| Compound | System | Method | Remark | Result |
|---|---|---|---|---|
| V_As near the interface of coherently strained In$_{0.5}$Al$_{0.5}$As on In$_{0.5}$Ga$_{0.5}$As(001) | in the In$_{0.5}$Ga$_{0.5}$As, 6.6 Å away from interface 1, site bonded to 2 gallium and 2 indium atoms | DFT-HSE06 | one site in one model; one charge is only metastable; the defect moves or rebonds away from this site; not converged with the cell's size; this method missed its lab check | defect transition level above the valence band of In$_{0.5}$Ga$_{0.5}$As for charge -2 → -3, without lattice relaxation after the transition 1.23 eV; ionic relaxation energy in charge state -3 after a vertical transition from charge state -2 0.25 eV; defect transition level above the valence band of In$_{0.5}$Ga$_{0.5}$As for charge -3 → -2, without lattice relaxation after the transition 0.77 eV; ionic relaxation energy in charge state -2 after a vertical transition from charge state -3 0.22 eV; mass-weighted distortion ΔQ (-2/-3) 5.5 amu^½ Å |
| interstitial O close to the interface of Al$_{2}$O$_{3}$ on the As-terminated (001) surface of In$_{0.5}$Ga$_{0.5}$As | 0.2 Å into the In0.5Ga0.5As from interface 1, the upper As-terminated (001) face of In0.5Ga0.5As against Al2O3, bonded to 1 Al + 1 As at charge +2, bonded to 1 Al + 1 As at charge 0 | DFT-HSE06 | one site in one model; one charge is only metastable; includes a wider rearrangement of the stack; this method missed its lab check; includes rebonding | defect transition level above the valence band of In$_{0.5}$Ga$_{0.5}$As for charge +2 → +1, without lattice relaxation after the transition 0.85 eV; ionic relaxation energy in charge state +1 after a vertical transition from charge state +2 0.93 eV; mass-weighted distortion ΔQ (+2/+1) 12.7 amu^½ Å |